1. R3m-phase InGaZnO4 doped on the Zn site at Ca/(Ca + Zn) = 25 at.% (3.1×10²¹ Ca atoms/cm³), crystal with Ga and Zn in separate layers, periodic array of neutral dopants, at the undoped r2SCAN lattice, site symmetry 3m: r2SCAN (remark: not checked against measurements) interatomic distance from Ca averaged over its first nearest neighbors (1NN) 2.167 Å, minimum nearest-neighbour distance of Ca 2.161 Å, longest bond length around Ca 2.169 Å, magnitude of the Ca off-centring from the lattice site 0.00 Å, average distance from the original host atom to its nearest neighbors before substitution 1.987 Å